First-principles data

compound; symmetry; theory; cell length a [Å]; c-axis length [Å]; crystallographic density D_x [g/cm3]; ⟨d_NN⟩ [Å]
Al4BN4P; R3m, No. 160; DFT-r2SCAN; 3.078; 39.60; 3.155; 1.878